With r2SCAN+rVV10 with HSE06 band edges, we obtain for Sn on Te's site in Ba5SnTe6 (C2/m) (site 4i at 0.26 0 0.74, in the growth that favours it most) (remark: further charges may be stable) a ΔH_f (E_F = E_VBM + E_g/2) of 2.96 eV.
With DFT-r2SCAN, we obtain for a (010)-oriented surface of AsRuSb (Pmn2_1) (outermost layer As, subsurface Ru) an outward displacement of the outermost As atoms relative to the slab centre of 0.01 Å.
Calculations on Si on Al's site in InAlN2 (Pmc21) (in equilibrium with the phases into which the crystal would decompose) with r2SCAN with HSE06 band edges (remark: further charges may be stable) yield a formation energy (charge +1, Fermi level at VBM) of -1.94 eV and a formation energy (charge 0, Fermi level at VBM) of 0.54 eV.
Calculations on a native Sr interstitial in orthorhombic perovskite SZO (Pnma) with r2SCAN with HSE06 band edges (remark: further charges may be stable) yield an unpaired-electron count n_unp at a net charge of +2 of 0.00 and an unpaired-electron count n_unp at a net charge of +1 of 1.
Calculations on a pair made of N incorporated on the O sublattice and N incorporated on the O sublattice in quartz-type germania with DFT-r2SCAN yield a metastable (0/-) acceptor level above the valence band of 3.28 eV and a metastable (-/2-) double acceptor level above the valence band of 3.39 eV.
Calculations on a (100)-oriented surface of BiCuMgS3 (P2_1/m) (outermost layer S, subsurface Mg, from the bulk band edges) with DFT-HSE06 yield a conduction band minimum below the vacuum level of 3.87 eV.
Calculations on interstitial H in wurtzite InP (P63mc) (in the growth that favours it most) with r2SCAN+rVV10 with HSE06 band edges yield a ΔH_f (E_F = E_VBM + E_g/2) of 1.70 eV.
With DFT-r2SCAN, we obtain for a (111)-oriented surface of Al16Hf6Rh7 (Fm-3m) (outermost layer 3 Al, subsurface Rh4Al2) an electron work function of 4.43 eV.
Calculations on a (0001)-oriented surface of In3O2Sr9 (P-3m1) (outermost layer In, subsurface 3 Sr) with DFT-r2SCAN yield an average surface stress (f_xx + f_yy)/2 (positive in tension) of 0.2 N/m.
With r2SCAN+rVV10 with HSE06 band edges, we obtain for a K vacancy in As2K4Zn (R-3m) (Wyck. 6c, x/a = 0, y/b = 0, z/c = 0.21) (remark: further charges may be stable) a (0/-) acceptor level above the valence band of 0.71 eV and a (0/-) acceptor level below the conduction band of 0.72 eV.
Calculations on a native P interstitial in CaP2Sr2 (Ibam) (in the growth environment that most promotes this defect) with r2SCAN+rVV10 with HSE06 band edges (remark: further charges may be stable) yield a ΔH_f (E_F = E_VBM + E_g/2) of 1.77 eV.
With DFT-HSE06, we obtain for a randomly mixed alloy of Ca(LuxAl1−x)2O4 (x = 0.875) (Pnma) a theoretical band gap of 5.40 eV.
Calculations on a (112)-oriented surface of Ag2GeTe4Zn (I-4) (outermost layer half a layer of Te, subsurface Ag2ZnGe, from the bulk band edges) with r2SCAN+rVV10 yield a conduction band minimum below the vacuum level of 5.40 eV.
With r2SCAN+rVV10, we obtain for a (0001)-oriented surface of Fe2ILa2 (P6_3/mmc) (outermost layer half a layer of I, subsurface La) a sphere-integrated magnetic moment of the topmost iron atoms of 2.31 μ_B.
With r2SCAN+rVV10, we obtain for antimony(III) phosphate (SbPO4) (P2_1/m) a single-layer ionisation potential of 6.98 eV, a single-layer electron affinity of 1.95 eV, a monolayer thickness between outermost atomic centers of 3.13 Å, a d_interlayer (bulk) of 5.05 Å and a closest interlayer contact distance of 2.88 Å.
Calculations on a Sr vacancy in O17P6Sr2 (P2_1) (2a (0.19, 0, 0.38)) with r2SCAN with HSE06 band edges yield a ZPL (e⁻ capture at q = -1) of 4.57 eV, a d_FC (electron capture, initial charge state -1) of 1.69 eV, a ⟨ħω⟩ (e⁻ capture, initial q = -1) of 91 meV, a classical activation energy for non-radiative electron capture by a centre of charge -1 of 1.24 eV, an emission peak energy for radiative electron capture in charge state -1 of 2.89 eV and a spectral width of the emission at T = 300 K (e⁻ capture, initial q = -1) of 0.95 eV.
Calculations on a (010)-oriented surface of Ba2Se4Ti (P2_1/m) (outermost layer Se, subsurface Ba2TiSe2) with r2SCAN+rVV10 yield an outward displacement of the outermost Se atoms relative to the slab centre of -0.08 Å.
With r2SCAN+U, we obtain for a neutral Co vacancy in farringtonite-type cobalt(II) phosphate (Wyckoff 4e, x = 0.02, y = 0.14, z = 0.61, cobalt-rich growth conditions) a total magnetic moment change ΔM of 1 μ_B.
Calculations on Si vacancy in CaGeSiO5 (C2/c) with r2SCAN with HSE06 band edges yield a (3+/2+) triple donor level above the valence band of 0.43 eV, a (3+/2+) triple donor level below the conduction band of 5.29 eV, a (2+/+) double donor level above the valence band of 1.72 eV, a (2+/+) double donor level below the conduction band of 4.00 eV, a (+/0) donor level above the valence band of 2.33 eV and a (+/0) donor level below the conduction band of 3.39 eV.
Calculations on a native Te interstitial in Sc2Se2Te (Immm) with r2SCAN+rVV10 with HSE06 band edges yield a (0/-) acceptor level above the valence band of 1.17 eV, a (0/-) acceptor level below the conduction band of 0.17 eV, a (-/2-) double acceptor level above the valence band of 1.32 eV and a (-/2-) double acceptor level below the conduction band of 0.02 eV.
Calculations on a dilute O solute on N's site in La3V2N6 (I4/mmm) with DFT-r2SCAN yield an E_sol at the solubility limit of 0.33 eV and a volume change ΔV of -0.1 Å³ per solute atom.
With DFT-HSE06, we obtain for Cl incorporated on the O sublattice in Hf3N2O3 (Cm) (2a (0.81, 0, 0.32)) a (+/0) donor level above the valence band of 3.68 eV, a (+/0) donor level below the conduction band of 0.75 eV, a (0/-) acceptor level above the valence band of 3.87 eV and a (0/-) acceptor level below the conduction band of 0.56 eV.
Calculations on a (110)-oriented surface of PtSiSr (P2_13) (outermost layer Sr, subsurface PtSiSr) with DFT-r2SCAN yield an average surface stress (f_xx + f_yy)/2 (positive in tension) of 0.2 N/m.
Calculations on a pair made of interstitial F and S incorporated on the N sublattice in wurtzite gallium(III) nitride (P6_3mc) with DFT-HSE06 (remark: the host may rearrange around S_N–F_i(+2)) yield a total magnetic moment in charge state +2 of 0 μ_B.
Calculations on N on S's site in RuSbS (P21/c) with r2SCAN with HSE06 band edges yield an unpaired-electron count n_unp at a net charge of +1 of 0.00, an unpaired-electron count n_unp at a net charge of 0 of 1 and an unpaired-electron count n_unp at a net charge of -1 of 0.00.
With r2SCAN with HSE06 band edges, we obtain for a native Cu interstitial in CaCu2S2 (P-3m1) (in the growth environment that most promotes this defect) a ΔH_f (E_F = E_VBM + E_g/2) of 1.79 eV.
With r2SCAN+rVV10 with HSE06 band edges, we obtain for N incorporated on the S sublattice in S2Se4W3 (P-6m2) (in the growth environment that most promotes this defect) (remark: The perfect crystal gains by a distortion that a defect or a carrier set off in another calculation, so it is probably unstable at 0 K, and these numbers are for the undistorted form) a formation energy (charge 0, Fermi level at VBM) of 1.52 eV and a formation energy (charge -1, Fermi level at VBM) of 1.74 eV.
Calculations on a (100)-oriented surface of CuFeMnS4 (P4_122) (outermost layer 2 S, subsurface 2 Mn and, on the other side, outermost layer Cu2MnFeS4, subsurface 2 S and 2 Fe) with DFT-r2SCAN yield an avg. surface energy γ_s of 0.70 J m⁻² and an average of the principal surface stresses (mean of both faces, tension positive) of 0.3 N/m.
Calculations on a (001)-oriented surface of Cr3La2MoO12Sr2 (C2/m) (outermost layer half a layer of Cr, subsurface O) with r2SCAN+U yield an average surface stress (f_xx + f_yy)/2 (positive in tension) of -0.6 N/m.
With CCSD(T) embedded in RPA+, we obtain for O migration by the vacancy mechanism in BeO (wurtzite, charge +2) (remark: not checked against measurements) a migration barrier for a second-nearest-neighbor hop of 2.69 Å of 2.51 eV.
With DFT-HSE06, we obtain for the (10-10) surface of BaAlSiH (P3m1) (ending in Ba over Si, from the bulk band edges) a VBM depth below vacuum of 2.18 eV.
Calculations on a (10-17)-oriented surface of O3-type sodium ferrite (outermost layer half a layer of Na, subsurface O, from the bulk band edges) with DFT-HSE06 yield a conduction band minimum below the vacuum level of 1.86 eV.